Simulation summary

* extra O atom at an interstitial site near the amorphous ZrO2/amorphous Al2O3 interface, 5.3 Å into the amorphous ZrO2 from interface 1, bonded to 3 Zr at charge +2, bonded to 3 Zr at charge -2: DFT-HSE06 (remark: one site in one model; not converged with the cell's size; its depth differs with its charge; this method missed its lab check; includes rebonding) mass-weighted displacement ΔQ between charge states 0 and -2 15.7 amu^½ Å
* 4H-SiC in P63mc, S on C's site next to a vacancy of Si, on the hexagonal site of C and the quasi-cubic site of Si, net spin 1 μB at charge -1 and 0 μB at charge -2: DFT-r2SCAN mass-weighted displacement ΔQ between charge states -1 and -2 0.76 amu^½ Å, peak atomic displacement for the -1/-2 charge-state pair 0.07 Å